DFT results

At the r²SCAN-D4/SMD//B3LYP-D4 level, H3O⁺-assisted cleavage of the Si–N bond by HF in water for the SiF3-NHSi(CH3)3 cluster model of SiCN (associative reaction path, 1 M etchant as a preformed complex, 3 added explicit waters) (remark: this method missed its lab check; another path, with a much lower barrier, may be taken instead; ωB97M-V's Si-N barriers are far below those from measured etch rates) shows an activation free energy at 25 °C (largest rise from the reactants or any earlier minimum, on or off the pathway) of 69.3 kJ/mol and a log10 of the per-bond transition state theory rate in s⁻¹ at 25 °C with 1 M preformed etchant complex of 0.7.
According to r²SCAN-D4/SMD//B3LYP-D4, the aqueous cleavage of the Si-H bond of Si-H on the dimer of a nine-atom cage cut from Si(100) and capped with H (a cluster model of silicon) by NH2O⁻ (3 extra explicit H2O, [etchant] = 1 M, associative pathway) (remark: this method missed its lab check) has a maximum Gibbs energy rise from the reactants or any minimum to a later transition state at 25 °C of 73.5 kJ/mol and a log10 of the reaction rate per bond in 1/s from the Eyring equation at 25 °C with 1 M etchant of -0.1.
According to LC-ωPBE-D3(BJ)/SMD//B3LYP-D4, the aqueous cleavage of the Si-N bond of SiF3-NHSi(NH2)3 (a cluster model of silicon nitride) by H3PO4 (3 further explicit waters, etchant at 1 mol/L, an alternative to the lowest path found, associative path) (remark: this method missed its lab check; ωB97M-V's Si-N barriers are far below those from measured etch rates) has a maximum Gibbs energy rise from the reactants or any minimum to a later transition state at 25 °C of 42.7 kJ/mol.
According to ωB97M-V/SMD//B3LYP-D4, hydrolysis of the Sn–O bond in the SnO2 cluster model Sn(OH)F2-OSn(OH)3 by H2O in aqueous solution (microsolvated by 3 additional waters, hydrolysis in pure water) (remark: this method missed its lab check; the metal has fewer neighbors than in many solids, so may react far more easily than its film; the metal may hold too few waters; ωB97M-V's barriers on metals are below measured ones; forms with a further bridge, which can be much lower, were left out) has a maximum Gibbs energy rise from the reactants or any minimum to a later transition state at 25 °C of 51.3 kJ/mol and a log10 k (Eyring, per bond, k in s⁻¹, 25 °C, pure water) of 3.8.